iridium oxide (P4_2/mnm), manganese impurity atoms dissolved, rich limits set by the pure elements or spontaneous vacancies, ignoring other compounds / RPBE on r2SCAN geometries (remark: not checked against measurements) / activation energy for interstitial diffusion at equilibrium under Ir-rich conditions, referenced to the most stable site: 4.30 eV / activation energy for interstitial diffusion at equilibrium under O-rich conditions, referenced to the most stable site: 6.12 eV